compound, case, functional, remark, ΔEel for the reaction [eV], "ΔrG at 200 °C, pi = 1 bar for every gas [eV]", "ΔrG at 300 °C, pi = 1 bar for every gas [eV]", "ΔrG at 400 °C, pi = 1 bar for every gas [eV]"
"deposition of solid Mo from gaseous MoO2F2 and CH3CH(CH3)OH by MoO2F2 + 3 CH3CH(CH3)OH → Mo + 3 CH3C(CH3)O + 2 H2O + 2 HF, with all other species gaseous", -, RPBE//rev-vdW-DF2, "this method missed its lab check, putting depositions too far uphill", 2.49, -0.01, -0.48, -0.95
reaction Ru(acac)3(g) + 24 N2O(g) → Ru(s) + 15 CO2(g) + 21/2 H2(g) + 24 N2(g), acac: acetylacetonate, optB88-vdW//rev-vdW-DF2, "this method missed its lab check, putting depositions too far uphill", -54.27, -73.49, -76.84, -80.25